Simulation summary

Formula; Case; Functional; Remark; log10 of the site-normalized backward rate constant in s⁻¹ at unit coverages, 300 °C; log10 of the reactive uptake coefficient at 300 °C, excluding site blocking by the layer
SiH₃CH₃* → CH₃* + SiH₃* on the Co/Si-terminated CoSi(100) surface with 0.6 iPr-dad nm⁻² preadsorbed; 1.56 nm² cell, iPr-dad: 1,4-diisopropyl-1,4-diazabutadiene; harmonic transition-state theory on rev-vdW-DF2; "this method missed its lab check on clean surfaces' barriers; the barrier may be too high, as the path starts above the reactants' lowest state"; 0.5; -3.8